Calculated properties

1. Co9ZnGa2 (#123): PBEsol+DMFT max. long-lived d moment (PM state) 0.866 μB, maximum equal-time d-shell moment 1.582 μB, quasiparticle mass renormalisation 2.455
2. HfNbSe4 (#164): PBEsol+DMFT max. long-lived d moment (PM state) 0.244 μB, maximum equal-time d-shell moment 1.717 μB, quasiparticle mass renormalisation 1.178